Calculations on BiF$_{6}$Ti in R$\bar{3}$ (+1.5% uniaxial strain along [0001]) with DFT (r2SCAN) (remark: doubtful) yield a lattice parameter a of 5.292 Å and a c-axis length of 15.24 Å.
Calculations on HfTaW$_{2}$ in Fm$\bar{3}$m with PET-MAD-S 1.6 (machine-learned potential) yield a formation energy per atom of 0.04 eV per atom.
Calculations on Au$_{2}$HfRb$_{2}$Te$_{4}$ in C2/m with DFT (r2SCAN) yield an average distance from the Au site to its 6 nearest neighbors of 2.856 Å.
With PET-OMAD-S (machine-learned potential), we obtain for B$_{2}$NbW in P1 (P1 order with 60% unlike pairs) a VRH shear modulus G of 175.9 GPa, a VRH Young's modulus of 434.3 GPa, a highest phonon frequency at q = 0 for the cell used in the calculation of 667.4 cm^-1, a configurational energy (Amm2 ordering taken as zero) of 3.123 meV/atom, a ν$_{VRH}$ of 0.234 and a longitudinal wave speed c$_{L}$ in a polycrystal of 6.618 km s⁻¹.
With HISS, we obtain for HgSe$_{3}$TeZn$_{3}$ in P3m1 a computed E$_{gap}$ of 0.52 eV.
With TPSSh, we obtain for O$_{2}$Sr in Pnma (+1.6% biaxial strain in the (001) plane, other dimensions held) a computed E$_{gap}$ of 4.01 eV.
Calculations on La$_{4}$O$_{3}$ in I4/mmm (+1% biaxial strain in the (001) plane) with HSEsol yield a density of states within about 0.2 eV of the Fermi energy of 0.514 states/eV per atom.
With DFT (r2SCAN), we obtain for Co$_{4}$FeGa$_{2}$Mn in R$\bar{3}$m (R-3m order with 100% unlike pairs) a lattice parameter a of 4.015 Å, a c-axis length of 19.67 Å, a density of 8.816 g/cm3 and a mean nearest-neighbor separation of 2.443 Å.
With hybrid DFT (HSE06), we obtain for Cd$_{2}$S$_{3}$Sn$_{4}$Te$_{3}$ in Pm a computed E$_{g}$ (direct) of 0.294 eV.
With PET-OMAD-S (machine-learned potential), we obtain for SSeSn$_{3}$Te in Imm2 a formation energy per atom of -0.37 eV per atom.
With hybrid DFT (HSE06), we obtain for RuPtGe2Si2 in R-3m a density of states within about 0.2 eV of the Fermi energy of 0.342 states/eV per atom.
With DFT (PBEsol), we obtain for Mg$_{2}$O$_{4}$Sn in P$\bar{3}$m1 a volume per atom of 12.0 Å3/atom.